Mg₃Si₂ (space group P4/mbm, #127), aluminum replacing silicon (Al_Si), 1 out of 16 by AM05 -> density of states within about 0.4 eV of the Fermi energy 0.283 states/eV per atom
MgCuSb (space group Pnma) by r²SCAN -> density of states within about 0.4 eV of the Fermi energy 0.112 states/eV per atom
Ga8N3P3Sb2 (space group P1), C substituting for N (site 3 of 3), 1 in 6 by GGA-PBEsol -> density of states within about 0.4 eV of the Fermi energy 0.086 states/eV per atom
UNi₃Pt₂ (space group Imm2, #44) by r²SCAN -> density of states within about 0.4 eV of the Fermi energy 1.277 states/eV per atom, shear modulus (VRH average) 81.88 GPa, modulus of elasticity (Hill average) 218.2 GPa, highest Γ-point phonon frequency of the simulation cell 357.8 cm⁻¹, Poisson's ratio (Hill) 0.333, longitudinal acoustic velocity (polycrystalline average) 4.648 km s⁻¹
Sc₂RhZn (space group Fm-3m, #225), neutral rhodium-site vacancy (V_Rh), supercell size: 32 atoms by r²SCAN -> density of states within about 0.4 eV of the Fermi energy 0.599 states/eV per atom
Hf₃Pt (space group Pm-3n, #223) by vdW-DF-cx -> density of states within about 0.4 eV of the Fermi energy 1.051 states/eV per atom
Zr₂Si (space group I4/mcm, #140), ruthenium replacing silicon (Ru_Si), 1 out of 8 by HSE -> density of states within about 0.4 eV of the Fermi energy 0.551 states/eV per atom
Hf₂Zr₇ (space group P-62m, #189) by LDA (VWN) -> density of states within about 0.4 eV of the Fermi energy 1.199 states/eV per atom
ScVAu₄ (space group P4/mmm, #123), silver replacing gold (Ag_Au) (next to 5 Au, 4 Sc and 1 V), 1 out of 16 by WC -> density of states within about 0.4 eV of the Fermi energy 0.618 states/eV per atom, spin polarization near the Fermi level 45.90 %, total magnetic moment per cell 7.156 μB, maximum local spin moment 1.981 μB
Ti3Co2Cu3 (space group P-62m), Ag substituting for Cu, 1 in 9 by TASK -> density of states within about 0.4 eV of the Fermi energy 0.560 states/eV per atom
Pd₇Cu₂ (space group P-31m, #162) by rev-vdW-DF2 -> density of states within about 0.4 eV of the Fermi energy 1.386 states/eV per atom
MnCo₇ (space group P4/mmm, #123), neutral cobalt-site vacancy (V_Co) (site 4 of 4), supercell size: 32 atoms by GGA-PBEsol -> density of states within about 0.4 eV of the Fermi energy 1.495 states/eV per atom, spin polarization near the Fermi level -14.56 %, total magnetic moment per cell 43.18 μB, maximum local spin moment 1.687 μB
La5InAl4 (space group P4/mmm) by GGA-PBEsol -> density of states within about 0.4 eV of the Fermi energy 0.594 states/eV per atom
Mn₃Co₄Ni₅ (space group Amm2, #38), neutral manganese-site vacancy (V_Mn) (next to 6 Co and 6 Ni), supercell size: 24 atoms by r²SCAN -> density of states within about 0.4 eV of the Fermi energy 0.754 states/eV per atom, spin polarization near the Fermi level -54.50 %, total magnetic moment per cell 39.45 μB, maximum local spin moment 3.602 μB
TiSnSe₄ (space group P-1, #2), indium replacing tin (In_Sn), 1 out of 4 by r2SCAN+D3(BJ) -> density of states within about 0.4 eV of the Fermi energy 0.359 states/eV per atom
SrIrRh₂Ga₄ (space group R-3m, #166) by r2SCAN+SOC -> density of states within about 0.4 eV of the Fermi energy 0.377 states/eV per atom
Sn₂Ge₃ (space group Cm, #8), lead replacing tin (Pb_Sn) (next to 3 Ge and 1 Sn), 1 out of 12 by r²SCAN -> density of states within about 0.4 eV of the Fermi energy 0.072 states/eV per atom
TiAu4Zn3 (space group P4/mmm), Cu substituting for Au, 1 in 16 by optB88-vdW -> density of states within about 0.4 eV of the Fermi energy 0.506 states/eV per atom
YCo₂AlC (space group Cmcm, #63), hafnium replacing yttrium (Hf_Y), 1 out of 6 by HSE -> density of states within about 0.4 eV of the Fermi energy 0.351 states/eV per atom
Pd₂AgZn (space group P4/mmm, #123) by LDA (VWN) -> density of states within about 0.4 eV of the Fermi energy 0.258 states/eV per atom
CaCu₄Al₇Pb (space group P1, #1), far configuration by r²SCAN (remark: doubtful: the cells may differ in a second way, such as a distortion that only some of them made, so their differences needn't come from the stated change) -> density of states within about 0.4 eV of the Fermi energy 0.267 states/eV per atom
SnSi₄C₂Ge₃ (space group Cm, #8) by HSE -> density of states within about 0.4 eV of the Fermi energy 0.112 states/eV per atom
Ba2Ti2O5 (space group P4/mmm) by HSE -> density of states within about 0.4 eV of the Fermi energy 0.261 states/eV per atom
La₆Ir₂PtNi (space group R3, #146), copper replacing platinum (Cu_Pt), 1 out of 4 by GGA-PBEsol -> density of states within about 0.4 eV of the Fermi energy 0.783 states/eV per atom
Ti₂Ni₃Si₄ (space group P2₁/c, #14), zirconium replacing titanium (Zr_Ti), 1 out of 8 by GGA-PBEsol -> density of states within about 0.4 eV of the Fermi energy 0.463 states/eV per atom
In₄BSb₅ (space group Cm, #8) by r2SCAN+rVV10 -> density of states within about 0.4 eV of the Fermi energy 0.059 states/eV per atom
BaAg₂InSe₄ (space group I-42m, #121), neutral indium-site vacancy (V_In), supercell size: 32 atoms by r²SCAN -> density of states within about 0.4 eV of the Fermi energy 0.386 states/eV per atom
Y₂SbTe (space group R-3m, #166), neutral interstitial oxygen atom (Oᵢ), supercell size: 28 atoms by GGA-PBEsol -> density of states within about 0.4 eV of the Fermi energy 0.327 states/eV per atom
HfNi₄P₂ (space group P4₂/mnm, #136) by r²SCAN -> density of states within about 0.4 eV of the Fermi energy 0.650 states/eV per atom
Hf₂Ti₂SSe₇ (space group P3m1, #156) by rVV10 -> density of states within about 0.4 eV of the Fermi energy 0.294 states/eV per atom
Pt₆Al₅In₃Si (space group R3, #146) by HSE -> density of states within about 0.4 eV of the Fermi energy 0.157 states/eV per atom, ΔH_mix relative to Pt₆In₈Si (R-3) and Pt₆Al₈Si (R-3) 54.43 meV atom⁻¹
MgRh₂NiC (space group P4/mmm, #123), silver replacing rhodium (Ag_Rh), 1 out of 12 by LDA -> density of states within about 0.4 eV of the Fermi energy 0.423 states/eV per atom